- 2×1 reconstruction of the clean Si(001) surface, neutral Sb atom on Si's site, surface supercell of 2.36 nm²: r2SCAN+rVV10 mean length of the Sb atom's bonds to the host (in the top atomic layer) 2.63 Å, mean length of the Sb atom's bonds to the host (in the second atomic layer) 2.59 Å, mean length of the Sb atom's bonds to the host (in the third atomic layer (between the dimer rows)) 2.59 Å, mean length of the Sb atom's bonds to the host (in the third atomic layer (under a dimer row)) 2.78 Å, mean length of the Sb atom's bonds to the host (in the fourth atomic layer (between the dimer rows)) 2.59 Å, mean length of the Sb atom's bonds to the host (in the fourth atomic layer (under a dimer row)) 2.56 Å
- Cl-covered Ge(001)-2×1, neutral Sb atom on Ge's site, 1.28 nm² cell: r2SCAN+rVV10 mean length of the Sb atom's bonds to the host (in the sixth atomic layer) 2.63 Å, mean length of the Sb atom's bonds to the host (in the ninth atomic layer) 2.62 Å, mean length of the Sb atom's bonds to the host (in the top atomic layer, without that site's Cl) 2.68 Å
- H-covered InP(001)-2×2, neutral Sb atom on P's site, one H on each dimer, 1.39 nm² cell: r2SCAN+rVV10 mean length of the Sb atom's bonds to the host (in the top atomic layer (a covered site)) 2.75 Å, mean length of the Sb atom's bonds to the host (in the top atomic layer (a threefold site next to one anion)) 2.75 Å, mean length of the Sb atom's bonds to the host (in the third atomic layer) 2.80 Å, mean length of the Sb atom's bonds to the host (in the fifth atomic layer) 2.75 Å, mean length of the Sb atom's bonds to the host (in the seventh atomic layer) 2.76 Å, mean length of the Sb atom's bonds to the host (in the ninth atomic layer) 2.75 Å
- otherwise bare Si(001)-2×1 surface with a full top layer of Ge atoms, neutral Sb atom on Si's site, surface supercell of 2.36 nm²: r2SCAN+rVV10 mean length of the Sb atom's bonds to the host (in the second atomic layer) 2.62 Å, mean length of the Sb atom's bonds to the host (in the third atomic layer (between the dimer rows)) 2.58 Å, mean length of the Sb atom's bonds to the host (in the third atomic layer (under a dimer row)) 2.80 Å, mean length of the Sb atom's bonds to the host (in the fourth atomic layer (between the dimer rows)) 2.58 Å, mean length of the Sb atom's bonds to the host (in the fourth atomic layer (under a dimer row)) 2.55 Å, mean length of the Sb atom's bonds to the host (in the sixth atomic layer) 2.56 Å